Calculated properties

r²SCAN on r²SCAN+rVV10 geometries gives 2H-MoTe2 (P63/mmc) with Re on 4.17% of the Mo sites (5.4×10²⁰ cm⁻³) (bulk layered crystal, periodic array of neutral dopants, at the undoped r2SCAN+rVV10 lattice, site symmetry mm2, no spin-orbit coupling) (remark: not checked against measurements; another form is close in energy, and other methods may prefer it) a fraction of the conduction band edge state on rhenium of 5.5 % and a minority-minus-majority spin splitting of the conduction band minimum (CBM) of 0.012 eV.